IrZr10Sb5 [C2] by HSE06 => density of states within about 0.4 eV of the Fermi energy 0.575 states/eV per atom
Co5Ni3Si4 [Pm], neutral Ni vacancy (site 2 of 3), 24-atom cell, from the pure elements by HSE06 (remark: doubtful: it includes the strain energy of another functional's geometry) => defect formation energy 1.2 eV
orthorhombic PtSi(110) slab [Pnma], 4.5-Å-thick slab by r2SCAN+SOC (remark: doubtful) => density of states within about 0.2 eV of the Fermi energy 0.340 states/eV per atom
Co4Si3Ge [Cm] by PBEsol => V/N 12 A^3/atom
PdK2Te2 [Immm] by PBEsol => polycrystalline shear modulus in the Voigt-Reuss-Hill approximation 10.18 GPa, E_VRH 26.82 GPa, VRH Poisson's ratio 0.317, longitudinal wave speed cL in a polycrystal 2.875 km/s, transverse wave speed cT in a polycrystalline solid 1.490 km/s, θD^el 156.7 K
AgSn2Bi [P21/m] by WC => density of states within about 0.2 eV of the Fermi energy 0.460 states/eV per atom
Co3Y2Ge [P6_3/mmc], neutral Y vacancy defect, 36-atom host supercell by HSE06 => density of states within about 0.4 eV of the Fermi energy 0.286 states/eV per atom, near-EF spin polarization -0.24 %, cell spin magnetic moment 22.99 Bohr magnetons, largest on-site spin moment 1.849 Bohr magnetons
PtFe3(100) slab [I4/mmm], 9.1-Å-thick slab by MACE-MPA-0 (machine-learned potential) => surface formation energy 2.1 J/m^2
Ti4WCo3 [P4/mmm], (110) surface, 6.4 Å film by MACE-MPA-0 (machine-learned potential) => surface formation energy 2.1 J/m^2
Ni2PdPtSi2 [P4mm], neutral Pd on the Si site (next to 4 Ni, 4 Pd and 1 Pt), pure-element reservoirs, 24-atom supercell by PET-OMat-S (machine-learned potential) => defect formation energy 2.8 eV
Ti7As2S2 [Imm2], neutral Ti vacancy (3-fold site), 33-atom cell, from the pure elements by LDA (remark: doubtful: it includes the strain energy of another functional's geometry) => defect formation energy 3.0 eV
InZr2C [R-3m], neutral B interstitial, 52-atom host supercell by r2SCAN => density of states within about 0.4 eV of the Fermi energy 0.311 states/eV per atom
ordered GaSe0.5S0.5 [P-3m1], ultrathin sheet, 2 monolayers by HSE06@PBE => computed band gap 2.6 eV
ordered ZrNBr0.25Cl0.25I0.5 [Fmm2] by LDA => conduction-band effective mass 0.41 mₑ
Mo2WTa2 [Fmm2] by PET-MAD-S 1.6 (machine-learned potential) => V/N 17 A^3/atom
ordered CdS0.5Se0.5 [Pmm2], Te atom occupying a S lattice site (site 2 of 2), 1/6 substitution by DD-RSH-CAM => computed largest eigenvalue gap in the neighborhood of the Fermi level 1.816 eV, computed energy gap between occupied and unoccupied states 1.816 eV
Sc4FeBi [C2/c], (010) surface, 12.4 Å film by HSE06 => computed band gap 0.0 eV
ZnAl [P4/mmm], (110) surface, 7.9 Å film by r2SCAN => mean nearest-neighbour (NN) spacing 2.767 Å, slab thickness d between the centres of the outermost atoms 6.073 Å, smallest interatomic separation 2.757 Å
ordered MgSn0.5Ge0.5N2 [Pc] by HSE06 => computed band gap 3.1 eV
NiLaSb2 [P4/nmm], neutral Sb interstitial, pure-element reservoirs, 32-atom supercell by PBEsol => defect formation energy 2.1 eV
ZnGeAs2 [P-4m2], Bi atom occupying a Ge lattice site, 1/8 substitution by LDA (remark: doubtful: it includes the strain energy of another functional's geometry) => substitution energy 1.0 eV
CdPb3SSe3(010) slab [Cm], 4.2-Å-thick slab by HISS => IP 5.6 eV
NiPt3Ti4Ge4 [P-4m2], B atom occupying a Ge lattice site (4-fold site), dopant: B, 12.5% by r2SCAN => lattice parameter a 4.106 Å, c-axis length 11.78 Å, mean dopant–neighbour distance over the 4 closest atoms 2.462 Å, volume change per atom -1.942 %
Ga4Au7Y3 [P-1] by HISS => density of states within about 0.4 eV of the Fermi energy 0.374 states/eV per atom
NbO [Pm-3m], Mg atom occupying a Nb lattice site, 1/12 substitution by N12 => substitution energy 0.3 eV
Ni4PtFe3 [R-3m], neutral Pt on the Fe site, 32-atom host supercell by r2SCAN (remark: doubtful) => cell spin magnetic moment 46.68 Bohr magnetons
ZnSr2O2I2, ultrathin sheet by MS-PBEl => computed largest eigenvalue gap in the neighborhood of the Fermi level 1.757 eV, computed energy gap between occupied and unoccupied states 1.757 eV
In4Co2Sc3 [P-6] by PBEsol => density of states within about 0.4 eV of the Fermi energy 0.606 states/eV per atom, near-EF spin polarization -10.81 %, largest on-site spin moment 0.523 Bohr magnetons
Ni5SiSe2 [I4/mmm], sheet, 2 layers by r2SCAN+D3(BJ) => cleaving energy 0.7 J/m^2
GaAlSeS [P3m1], sheet, 4 layers by rVV10 => conduction-band effective mass 0.50 mₑ
Zn3Pt(100) slab [I4/mmm], 9.5-Å-thick slab by r2SCAN => WF 4.5 eV
Zr3TiV8N4 [I4mm] by r2SCAN => formation energy -1.0 eV per atom